crystal	space group	system	theory	result
Al7 In1 N8	No. 8	interstitial Cl, ordered alloy	HSE06 hybrid DFT	nearest-neighbour distance dNN of Cl (neighbour: N), charge +1 1.68 Å; nearest-neighbour distance dNN of Cl (neighbour: N), charge 0 2.06 Å; nearest-neighbour distance dNN of Cl (neighbour: Al), charge -1 2.08 Å
sinoite (disilicon dinitride oxide)	-	interstitial Cl	HSE06 hybrid DFT	nearest-neighbour distance dNN of Cl (neighbour: N), charge +1 1.76 Å; nearest-neighbour distance dNN of Cl (neighbour: O), charge 0 2.26 Å; nearest-neighbour distance dNN of Cl (neighbour: O), charge -1 2.66 Å